First-principles data

Formula & Space group & Functional & Result \\
\hline
MgNiTi2O6 & R3 & SevenNet-l3i5+D3(BJ) (machine-learned potential) & volume 10 Å3/atom \\
HfTi2Ni2Si3 & Pm & rSCAN & theoretical energy gap 0.0 eV \\